HSE06 predicts that interstitial gallium (Gaᵢ) diffusion in zircon-type ZrSiO₄ in I4₁/amd (q = +1) has a migration barrier height along [0 0 1] of 0.11 eV. HSE06 predicts that Be on Ga's site next to Ca on Ga's site in wurtzite GaN in P63mc (remark: the host may rearrange around Be_Ga–Ca_Ga(+1)) has an ε(+/0) − Ev of 0.43 eV and an Ec − ε(+/0) of 2.76 eV.